First-principles data

When the B–B complex (B<sub>Ga</sub>–B<sub>Ga</sub>) in wurtzite gallium(III) nitride (charge +1, spin 1/2, about C1 symmetry, nucleus: Ga with 4 N at 1.91 to 2.01 Å, 2.01 Å from the atom with the most spin) is calculated with r²SCAN on HSE06 geometries (remark: the isotropic part lacks core polarization; in a test radical the isotropic part was over 25% off the all-electron value), the gallium-69 contact hyperfine constant is -93.8 MHz and the ⁶⁹Ga anisotropic hyperfine parameter b (A∥ = a + 2b) is -3.26 MHz.